First-principles data

| Compound | Symmetry | Method | Remark | Energy relative to the composition-weighted average of YSi2 and YGe2 in their I41/amd forms [meV atom⁻¹] |
|---|---|---|---|---|
| Y2Si3Ge | C2221 | rev-vdW-DF2 | doubtful: it includes the strain energy of another functional's geometry | 18.84 |